Computed values

Calculations on the Sn<sub>Nb</sub> defect in Hf<sub>5</sub>NbC<sub>6</sub> in P-3m1, No. 164 (1/4 substitution) with r2SCAN yield a density of states within about 0.4 eV of the Fermi level of 0.165 states/eV per atom.
With r2SCAN, we obtain for the Mn<sub>Ni</sub> defect in Co<sub>3</sub>NiAl<sub>4</sub> in Im-3m, No. 229 (1/4 substitution) a density of states within about 0.4 eV of the Fermi level of 0.406 states/eV per atom, a spin polarisation near the Fermi level of 20.59 %, a net spin moment of the cell of 10.37 μB and a largest spin moment on one atom of 2.983 μB.
With LDA, we obtain for the In<sub>Mg</sub> defect in MgAg<sub>3</sub> in Cmmm, No. 65 (1/8 substitution) a density of states within about 0.4 eV of the Fermi level of 0.278 states/eV per atom.
With PBE+D3(BJ), we obtain for the Te<sub>Se</sub><sup>0</sup> defect (site 2 of 7) in Nb<sub>4</sub>Se<sub>7</sub>Te in P3m1, No. 156 (36 atoms per supercell) (remark: doubtful) a density of states within about 0.4 eV of the Fermi level of 0.735 states/eV per atom.
Calculations on Nb3B2 in P4/mbm with PBEsol yield a density of states within about 0.4 eV of the Fermi level of 0.321 states/eV per atom.
With PBEsol, we obtain for Fe substituting for Mo in gamma-MoC in P-6m2 (12.5% Fe) a density of states within about 0.4 eV of the Fermi level of 0.318 states/eV per atom.
With PBEsol, we obtain for WNi in P4/mmm, No. 123 a density of states within about 0.4 eV of the Fermi level of 0.887 states/eV per atom.
Calculations on the In<sub>Ge</sub> defect in Ti<sub>2</sub>Ta<sub>2</sub>Si<sub>3</sub>Ge in Pm, No. 6 (1/4 substitution) with rev-vdW-DF2 yield a density of states within about 0.4 eV of the Fermi level of 0.606 states/eV per atom.